TaAs [F-43m] by r2SCAN → electronic density of states near the Fermi level (within about 0.2 eV) 1.142 states/eV per atom, mean carrier speed at the Fermi energy 3.022 10⁵ m/s, E − E(I41md) 1040 meV/atom